tetragonal LaIr2CdBi2 (space group P-4m2) | DFT (PBEsol) | calculated density 11.99 g/cc | E_hull (compound itself excluded from the hull) 207 meV atom⁻¹ | N(E_F) 0.73 per eV per atom
Cs2AlTe2I (space group I-4m2) | DFT (r2SCAN) | calculated density 4.63 g/cc | E_hull (compound itself excluded from the hull) 68 meV atom⁻¹ | atomization energy per atom 3.00 eV/atom
tetragonal Rh3Zn2Al (space group P4/mmm) | DFT (r2SCAN) | calculated density 9.76 g/cc | E_hull (compound itself excluded from the hull) -1 meV atom⁻¹ | atomization energy per atom 4.53 eV/atom | N(E_F) 0.33 per eV per atom
tetragonal TlIn3Te4 (space group I422) | DFT (r2SCAN) | calculated density 6.52 g/cc | E_hull (compound itself excluded from the hull) 47 meV atom⁻¹ | atomization energy per atom 2.73 eV/atom